At the HISS level, near-interface oxygen vacancy in a-La2O3/a-SiO2 (6.0 Å into the amorphous SiO2 from interface 1) (remark: one site in one model; the same calculation in HSE06 missed its lab check) shows a transition level above valence band of amorphous La2O3 (+2/0) of 0.72 eV.
According to binary-encounter-Bethe (BEB) theory on G0W0 levels//ωB97X-D3(BJ), gaseous Sc(NHMe)3 (name: tris(methylamido)scandium) (remark: not checked against measurements) has a peak total electron-impact ionization cross section of 22.2 Å² and an electron energy at the peak of the ionization cross section of 72 eV.